DFT results

S$_{6}$Tl$_{2}$UY$_{2}$ (space group C2/m) was studied in HSE06 hybrid DFT, where its calculated direct gap E$_{g}$^dir equals 2.60 eV.

Within r2SCAN+rVV10, AuInS$_{2}$ (space group Ibam) is found to have a single-crystal elastic constant C11 of 65.6 GPa, a single-crystal elastic constant C12 of 26.6 GPa, a single-crystal elastic constant C13 of 18.9 GPa, a single-crystal elastic constant C22 of 32.9 GPa, a single-crystal elastic constant C23 of 8.9 GPa and a single-crystal elastic constant C33 of 81.3 GPa.